rearranged form of amorphous HfO2 with F, then modified (O replaced by 2 F: 2.5 per nm²), recoil ejection of HfF4 from the surface, kick along the outward normal to the group HfF4 as a whole with ligands that it shared with its neighbours, which has 1 Hf-F, 1 Hf-O and 3 F-Hf bonds to the surface and whose Hf lies 1.86 Å below the highest atom, 1.19 nm² cell at 0 K / r²SCAN (remark: a learned potential made the glass) / avg. Bader charge (bonded F neighbors, pre-kick) -0.79 e / avg. Bader charge (bonded Hf neighbors, pre-kick) 2.74 e / avg. Bader charge (bonded O neighbors, pre-kick) -1.23 e